First-principles data

| Crystal | System | Functional | Remark | Result |
|---|---|---|---|---|
| decomposition of surface-bound CH3CH2C to surface-bound CH3CHC and hydrogen adatom on Mo(321) | - | optB88-vdW//rev-vdW-DF2 | the same calculation in rev-vdW-DF2 missed its lab check | barrier height from the adsorbed reactant to the transition state 0.28 eV |
| decomposition of surface-bound CH2C(O)CHC(C)O to surface-bound CH2C(O)CHCC and oxygen adatom on Ru(10-11) | - | r2SCAN+rVV10//rev-vdW-DF2 | the same calculation in rev-vdW-DF2 missed its lab check | barrier height from the adsorbed reactant to the transition state 1.10 eV |
| decomposition of surface-bound CH3CCH to surface-bound CH2CCH and hydrogen adatom on Rh(211) | - | r2SCAN+rVV10//rev-vdW-DF2 | the same calculation in rev-vdW-DF2 missed its lab check; the slab's lower magnetic state isn't used | barrier height from the adsorbed reactant to the transition state 0.56 eV; E_TS relative to the gas-phase reactant -2.91 eV |
| reaction Si(CH3)(N(C(CH3)(NCH3))(CH3))* → Me-amd* + SiCH3* on Ir(111) | Me-amd: N,N'-dimethylacetamidinate | rev-vdW-DF2 | this method missed its lab check | barrier height from the adsorbed reactant to the transition state 0.21 eV |
| SiI3OH* → SiI3* + OH* on Si-terminated tetragonal MoSi2(112) | - | RPBE//rev-vdW-DF2 | only an estimate, as no saddle converged; further bonds break past the saddle; the reactant is unbound in this method, so this means little | barrier height from the adsorbed reactant to the transition state 0.16 eV |